Calculated properties

1. Cs₂RbAlCl₆ in Fm-3m, cubic, substitutional K on the Rb site, site fraction 1/4: SevenNet-0 (machine-learned potential) substitution energy -0.1 eV
2. Sr₃Cu₄Al₂ in C2/m, monoclinic, substitutional K on the Sr site (15-fold site), site fraction 1/9: r2SCAN substitution energy 1.2 eV
3. Mg₅Zn in R32, rhombohedral, substitutional Ga on the Zn site, site fraction 1/8: r²SCAN+SOC (remark: doubtful: it includes the strain energy of another functional's geometry) substitution energy -0.2 eV
4. rhombohedral LaAlO₃, substitutional Ta on the Al site, site fraction 1/8: PET-OMat-S (machine-learned potential) substitution energy 3.1 eV
5. NaCN phase III, substitutional P on the N site, site fraction 1/16: SevenNet-0 (machine-learned potential) substitution energy 3.6 eV
6. Sc₂InSe in R-3m, rhombohedral, substitutional Sn on the In site, site fraction 1/7: PET-OMat-S (machine-learned potential) substitution energy -0.4 eV
7. Mg2C in Fm-3m, Mn substituting for Mg, 1 in 32: PBEsol substitution energy 1.0 eV
8. ordered GaTe₀.₅S₀.₅, substitutional Ge on the Ga site (next to 1 Ga, 1 S and 2 Te) in a sheet, site fraction 1/16: PET-MAD-S 1.6+D3(BJ) (machine-learned potential) substitution energy 1.3 eV
9. Al₂SSe₂ in I4₁md, tetragonal, substitutional As on the S site, site fraction 1/6: r²SCAN+rVV10 substitution energy 2.5 eV
10. D024 TiPd₃, substitutional Mo on the Ti site (site 2 of 2), site fraction 1/12: HSE06 (remark: doubtful: it includes the strain energy of another functional's geometry) substitution energy 3.7 eV
11. monoclinic TaTe₂ in C2/m, monoclinic, substitutional As on the Te site (site 2 of 3), site fraction 1/18: r²SCAN+D3(BJ) (remark: doubtful: the cells may differ in a second way, such as a distortion that only some of them made, so their differences needn't come from the stated change) substitution energy 0.5 eV
12. A15 Mo3Pt in Pm-3n, Mn substituting for Mo, 1 in 24: MACE-MPA-0 (machine-learned potential) substitution energy 0.1 eV